Simulation summary

Q: What does r2SCAN give for a gallium-for-aluminum substitution (next to 3 P and 1 Si) in AlSiP (P3m1) (substitution level 1/18)?
A: The lattice constant a is 3.863 Å, the lattice constant c is 9.527 Å, the average nearest-neighbor distance at the 4-coordinate dopant site is 2.395 Å and the change in average atomic volume is -0.094 %.

Task: estimate the r2SCAN result for Sb substituting for P in Al2BP2As (I-4m2) (1 in 18).
Answer: lattice constant a 3.675 Å, lattice constant c 16.32 Å, average nearest-neighbor distance at the 4-coordinate dopant site 2.438 Å and change in average atomic volume 1.438 %

Q: What does r2SCAN give for BaBr$_{2}$F$_{8}$ (I$\bar{4}$)?
A: The lattice constant a is 9.679 Å and the lattice constant c is 8.005 Å.

Task: estimate the r2SCAN result for AlPdSrBa (R3m).
Answer: lattice constant a 4.436 Å, lattice constant c 26.00 Å, calculated density 4.028 g/cm^3, mean distance to the closest neighbouring atom 2.978 Å and shortest interatomic distance d$_{min}$ 2.561 Å

Q: What does r2SCAN give for a tellurium-for-indium substitution in In$_{2}$Si$_{2}$O$_{7}$ (Fd$\bar{3}$m) (substitution level 1/8)?
A: The lattice constant a is 9.509 Å and the change in average atomic volume is 2.460 %.

Task: estimate the PBEsol result for Ti substituting for Mn (8-fold site) in MnFe5Ge3 (P-31m) (1 in 4) (remark: doubtful).
Answer: lattice constant a 6.952 Å, lattice constant c 4.934 Å, average nearest-neighbor distance at the 8-coordinate dopant site 2.584 Å and change in average atomic volume 1.882 %

Task: estimate the r2SCAN result for Nb$_{2}$Fe$_{2}$O$_{7}$ (C2/m).
Answer: lattice constant a 6.600 Å, unit-cell parameter b 8.132 Å, lattice constant c 5.619 Å, calculated density 4.630 g/cm^3, mean distance to the closest neighbouring atom 1.893 Å and lattice angle β of the conventional cell 103.1 °

Q: What does PBEsol give for a thin film exposing the (101) face of RbIF (thickness: approx. 8 Å, indexing: ordered cell)?
A: The lattice constant a is 4.155 Å, the unit-cell parameter b is 21.04 Å, the mean distance to the closest neighbouring atom is 2.566 Å and the vertical height h between the lowest and highest atoms is 6.005 Å.